First-principles data

formula, case, method, average V–O(ligand) bond length [Å], mean V–O(oxido) bond length [Å], average V–OH bond length [Å], average V–O distance to the coordinated water molecules [Å], count of donated hydrogen bonds to outer-sphere water, number of solute–outer water hydrogen bonds with the solute as acceptor
aqueous [VO(H3SiO4)(OH)(H2O)3]⁺ ion, "octahedral, singlet, ligand bound by 1 O, protonated at O ×3; ligand, in any protonation state: silicate", B3LYP-D4/C-PCM with 12 explicit outer waters, 1.812, 1.572, 1.765, 2.198, 8, 4